DFT results

tetragonal Rb$_2$HfBrI$_5$ (I4mm) by DFT-PBEsol -> formation energy per atom -1.5 eV per atom
orthorhombic ordered ZrS$_{0.5}$Se$_{0.5}$Te (Imm2) by DFT (r2SCAN) -> formation energy per atom -1.2 eV per atom
TiRuIr6 (P4/mmm) by DFT-PBEsol -> formation energy per atom -0.3 eV per atom
wurtzite CdSe by DFT (r2SCAN) (remark: doubtful: it includes the strain energy of another functional's geometry) -> formation energy per atom -0.8 eV per atom [experiment: formation enthalpy = -136 kJ/mol, or -0.705 eV/atom (hexagonal)]
Zr2AlN3 (Immm) by revTPSS (remark: doubtful: it includes the strain energy of another functional's geometry) -> formation energy per atom -1.5 eV per atom
orthorhombic BeHgMgTe$_3$ (Imm2) by hybrid DFT (HSE06) -> formation energy per atom -0.5 eV per atom
hexagonal HfMoP (P$\bar{6}$2m) by PET-MAD-S 1.6 (machine-learned potential) -> formation energy per atom -1.0 eV per atom
orthorhombic ZrPtAg$_2$ (Cmcm) by MACE-MPA-0 (machine-learned potential) -> formation energy per atom -0.4 eV per atom
wolframite InTaO$_4$ (P2/c) by SevenNet-l3i5 (machine-learned potential) -> formation energy per atom -2.4 eV per atom
monoclinic Sn$_2$HfGeN$_4$ (Cm) by DFT-PBEsol (remark: doubtful: two programs disagree under PBEsol) -> formation energy per atom -0.4 eV per atom
Hf2V3Pt (R-3m) by OFR2 -> formation energy per atom -0.5 eV per atom
alpha-GeSe by hybrid DFT (HSE06) (remark: doubtful: it includes the strain energy of another functional's geometry) -> formation energy per atom -0.2 eV per atom [experiment: formation enthalpy = -0.26066 eV/atom (298.15 K)]
tetragonal In$_7$PSb$_6$ (I$\bar{4}$m2) by PET-OMAD-S (machine-learned potential) -> formation energy per atom -0.1 eV per atom
CoIn2Cu (P4/mmm) by hybrid DFT (HSE06) (remark: not the ground state; doubtful: it relaxed to a cell whose proportions differ from the given one's by over 8%) -> formation energy per atom 0.0 eV per atom
tetragonal PtAu$_2$Zn (I$\bar{4}$m2) by WC (remark: doubtful: it includes the strain energy of another functional's geometry) -> formation energy per atom -0.2 eV per atom
rhombohedral Mg$_3$Hg$_4$S$_5$Se$_2$ (R3m) by DFT (r2SCAN) -> formation energy per atom -0.8 eV per atom
rhombohedral ordered Sn$_{0.2}$Si$_{0.3}$Ge$_{0.5}$ (R3m) by PET-OMat-S (machine-learned potential) -> formation energy per atom 0.1 eV per atom
rhombohedral SrZn$_3$ (R$\bar{3}$m) by DFT (LDA) (remark: doubtful: it includes the strain energy of another functional's geometry) -> formation energy per atom -0.2 eV per atom
orthorhombic Ti$_3$Co (Immm) by DFT-PBEsol -> formation energy per atom -0.2 eV per atom
trigonal DyV$_2$O$_6$ (P$\bar{3}$1m) by DFT-PBEsol -> formation energy per atom -2.7 eV per atom
LiBSe2 (I-42d) by MACE-MPA-0 (machine-learned potential) -> formation energy per atom -0.6 eV per atom
orthorhombic SnBi$_3$ (Pmm2) by DFT-PBEsol -> formation energy per atom 0.0 eV per atom
rhombohedral ordered Sn$_{0.6}$Ge$_{0.2}$Si$_{0.2}$ (R3m) by DFT (LDA) -> formation energy per atom 0.1 eV per atom
tetragonal Ti$_2$VBi (P4/mmm) by DFT-PBEsol -> formation energy per atom -0.1 eV per atom
triclinic ordered Cu$_2$ZnSiSe$_{2.5}$S$_{1.5}$ (P1) by r²SCAN+rVV10+SOC (remark: doubtful: it includes the strain energy of another functional's geometry) -> formation energy per atom -0.6 eV per atom
trigonal Ga$_5$AlPN$_5$ (P3m1) by DFT-PBEsol -> formation energy per atom -0.6 eV per atom
orthorhombic Y$_2$Si$_3$ (Imm2) by optB88-vdW -> formation energy per atom -0.6 eV per atom
Ir2Co4AlGa5 (I4/mmm) by optPBE-vdW -> formation energy per atom -0.3 eV per atom
Ru2GeAl (P4/mmm) by r²SCAN+rVV10 -> formation energy per atom -0.5 eV per atom
trigonal Ge$_3$S$_5$Te (P31m) by r²SCAN+rVV10 -> formation energy per atom -0.3 eV per atom
orthorhombic SrPb$_4$Se$_4$S (Immm) by DFT (r2SCAN) -> formation energy per atom -1.0 eV per atom
tetragonal NaMnSe$_2$ (I$\bar{4}$m2) by BEEF-vdW -> formation energy per atom -0.7 eV per atom